DD-r²SCAN predicts that antimony replacing gallium (Sb<sub>Ga</sub>) in zinc-blende gallium monoarsenide in F-43m, no. 216 (total spin moment of 0 μB in the +2 charge state and 1 μB in the +1 charge state) (remark: such values missed their lab check) has a vertical PL energy, conduction band electron captured by the defect at q = +2 of 0.46 eV, a vertical defect-to-conduction-band transition energy, initial charge +1 of 0.82 eV, a vertical transition energy for radiative hole capture, initial charge state +1 of 0.53 eV and an E<sub>opt</sub> (vertical), hole photoionization to the valence band from charge +2 of 0.89 eV.
HSE06 on r²SCAN geometries gives the recoil ejection of OH from the surface of rearranged form of amorphous HfO2 with F, then modified (added HF: 0.8 per nm²) (outward momentum normal to the surface imparted to the entire OH moiety, attached via 2 O–Hf bonds with its O lying 2.52 Å beneath the topmost atom, 1.19 nm² simulation cell, 0 K) (remark: not checked against measurements; a learned potential made the glass) a single-point removal energy of neutral OH with no geometry optimization of 6.40 eV.
rev-vdW-DF2 predicts that adsorbed Co(CO)<sub>3</sub>(NO) on Si-terminated CoSi<sub>2</sub>(111) carrying 5.4 pre-adsorbed Co per nm² (periodic surface cell of 1.12 square nanometres) (remark: an adsorbed state may be short-lived; it may split as it lands) has a shortest Co-Si distance (adsorbate Co, surface Si) of 2.48 Å, a d<sub>min</sub>(Co_ads-Co_surf) of 2.57 Å, a shortest C-Co distance (adsorbate C, surface Co) of 1.85 Å, a shortest N-Co distance (adsorbate N, surface Co) of 1.76 Å, a shortest O-Co distance (adsorbate O, surface Co) of 1.89 Å and a length of the longest Co-C bond within the adsorbed species of 2.01 Å.
r²SCAN+rVV10//rev-vdW-DF2 gives atomic I adsorbed on Ir(111) precovered with 1.9 (Cp) per nm² (1.61 nm² cell) (remark: the same calculation in rev-vdW-DF2 missed its lab check on clean surfaces; the layer has a lower arrangement that the search missed) an energy of adsorption (negative = exothermic) of -3.17 eV.
harmonic transition-state theory on r²SCAN+rVV10//rev-vdW-DF2 predicts that MoO<sub>2</sub>I<sub>2</sub>(ads) → MoO<sub>2</sub>I(ads) + I(ads) on Mo(110) at a NH precoverage of 10.7 nm⁻² (periodic surface cell of 1.12 square nanometres) (remark: the same calculation in rev-vdW-DF2 missed its lab check on clean surfaces' barriers; the layer rearranges into a higher form than its reference, and a lower one may exist; may be too fast, as any rise to the separated fragments isn't counted) has a decadic logarithm of the forward rate coefficient in s⁻¹ at 200 °C of -0.1, a decadic logarithm of the forward rate coefficient in s⁻¹ at 300 °C of 2.2, a decadic logarithm of the forward rate coefficient in s⁻¹ at 400 °C of 3.7 and a log10 of the reactive sticking coefficient at 300 °C, neglecting site blocking by the layer of 0.0.
HSE06 gives an O vacancy near the interface of SiO2 on the polar faces of 4H-SiC (model 3) (5.3 Å into the amorphous SiO2 from interface 1, the Si face, (0001), of 4H-SiC against SiO2, at a site bonded to 2 Si) (remark: one site in one model; this method missed its lab check) a 29Si isotropic hyperfine interaction at the main spin-bearing atom, charge state +1 of -1089.2 MHz.
HSE06 predicts that a germanium–fluorine defect pair (Ge<sub>Al</sub>–F<sub>O</sub>) in sapphire (aluminum(III) oxide) (charge -1, spin 1/2, about C1 symmetry, nucleus: O with 3 Al at 1.79 to 1.88 Å, 2.65 Å from the atom with the most spin) (remark: this charge is never the stable one) has an isotropic hyperfine parameter a for ¹⁷O of -37.6 MHz, an A<sub>dip</sub>(¹⁷O) (A∥ = A<sub>iso</sub> + 2A_dip) of -4.87 MHz, a ¹⁷O C<sub>Q</sub> of 3.04 MHz, an electric field gradient asymmetry parameter of 0.64, a net spin within the atom's Voronoi cell of 0.044 electrons and a s-projected spin magnetization within the atom's PAW sphere of 0.004 electrons.
transition-state theory on rev-vdW-DF2//r²SCAN+rVV10 predicts that the etch step (*Si)2(*SiH)SiH + HCl(g) → (*Si)2SiHCl + *SiH2 (HCl breaking the Si-Si dimer bond; biaxially strained by +2%) on Si(100)-(2×1), with one H on each dimer atom (1.23 nm² cell) (remark: r2SCAN+rVV10 missed its lab check on barriers) has a common logarithm of the rate coefficient in s⁻¹ for crossing the barrier from the adsorbed state at 25 °C of -8.4 and a common logarithm of the rate coefficient in s⁻¹ for crossing the barrier from the adsorbed state at 250 °C of 0.3.
PBEsol predicts that the band of the Si-O stretch of OH bonded to Si (mixed with the motion of the slab's own bonds; the higher in wavenumber of 2 such; 2 modes per cell) at the reacting site after the step O-H* + SiMe3(NC4H8) → O-SiMe2(NC4H8)* + CH4 on (101) surface of α-cristobalite SiO<sub>2</sub> with 4.9 Q³ silanols/nm² (slab model with a cell area of 1.6 nm²) (remark: the product may have lower forms) has an average length of the bonds undergoing the stretching vibration of 1.626 Å.
rev-vdW-DF2 gives the reaction Rh(EtCp)(cod)* + O* → Rh(cyclo[C(CHCH3)CHCHCHCH])(cod)* + OH* on Rh(111) precovered with 7.6 O per nm² (1.57 nm² cell, cod: 1,5-cyclooctadiene) (remark: this method missed its lab check on clean surfaces' barriers; includes a transfer of charge that depends on the cell, and is probably overstated; the layer has a lower arrangement that the search missed; the search may have missed a lower arrangement of the layer; a lower minimum lies just before the saddle) a reaction barrier referenced to the separately adsorbed reactants of 0.73 eV.
harmonic transition-state theory on optB88-vdW//rev-vdW-DF2 gives the reaction Ru(C6H6)(chd)* → Ru(cyclo[CH2CHCHCHCHCH])(C6H6)* + H* on Ru(0001) precovered with 7.5 CO per nm² (1.59 nm² cell, chd: 1,3-cyclohexadiene) (remark: the same calculation in rev-vdW-DF2 missed its lab check on clean surfaces' barriers; any barrier to entering the layer is left out; may be too fast, as any rise to the separated fragments isn't counted) a log10 of the reactive sticking coefficient at 300 °C, neglecting site blocking by the layer of 0.0.
r2SCAN gives a Ga atom (bonded to 5 O; 3.55 Å from the defect) at an O vacancy (charge +2; the missing O was bonded to 1 In and 2 Ga; nearest metals Ga at 2.4 Å, In at 2.5 Å, Ga at 3.4 Å, In at 3.4 Å and Ga at 3.4 Å) in amorphous oxide with a metal composition of In:Ga:Zn = 2:3:1 (remark: not checked against measurements; a learned potential made the glass; includes a lasting rearrangement of the glass; without the cell's charged background, about 0.2 eV higher per unit of positive charge; with the core hole its sign may differ) an initial-state gallium 1s core-electron binding energy minus its mean value in the film without defects of -0.01 eV and a ΔE<sub>B</sub>(Ga 1s, initial state) with respect to the same site in the defect-free cell of 0.16 eV.
r2SCAN predicts that an O atom (bonded to 3 Ga; 3.00 Å from the defect) at an O vacancy with one H 3.9 Å away (charge +1; as H on metal; the missing O was bonded to 3 Ga; the metals nearest to the vacant site are Ga at 1.8 Å, Ga at 2.1 Å, Ga at 2.4 Å, Ga at 2.9 Å and Ga at 3.2 Å) in a-GaZnO (Ga:Zn = 5:1) (remark: such values missed their lab check; a learned potential made the glass) has an electric quadrupole coupling constant C_Q of the O-17 nucleus of 5.95 MHz and a quadrupolar asymmetry parameter η<sub>Q</sub> of 0.07.
r²SCAN with HSE06 band edges gives interstitial Au in ceria (CeO2) in Fm-3m (remark: a lower state may be missing; spin-orbit coupling matters here, and is left out; less sure for a partly filled d or f shell; r2SCAN misplaces the host's 4f levels; the host's gap may be too narrow) an ε(3+/+) − E<sub>v</sub> of 1.64 eV and an E<sub>c</sub> − ε(3+/+) of 1.99 eV.
RPBE predicts that the rearranged defect that began as N on Al's site in Ni5Al3 in Cmmm (begun on the 4j Al site, with the a axis shorter than b) (remark: not checked against measurements; a host atom left its site as it relaxed) has a relative formation energy of N (most stable site = 0) under extreme Ni-rich conditions, at which a native defect forms at no energy cost of 0.81 eV, a relative formation energy of N (most stable site = 0) under extreme Al-rich conditions, at which a native defect forms at no energy cost of 1.35 eV and a relative formation energy of N (most stable site = 0) at chemical potentials midway between the two limits of 1.08 eV.
r²SCAN+rVV10//rev-vdW-DF2 gives the reaction SiI3* → SiI2* + I* on Si/Ti-terminated Ti5Si3(0001) (remark: the same calculation in rev-vdW-DF2 missed its lab check; run without spin, with rev-vdW-DF2's change with spin added; the program warned about an electronic state; the barrier may be far too high, as the path may not begin at the reactant's lowest pose; no saddle, as the path falls straight to the products; further bonds break past the saddle) a barrier along the proposed path, relative to the adsorbed reactant of 0.50 eV.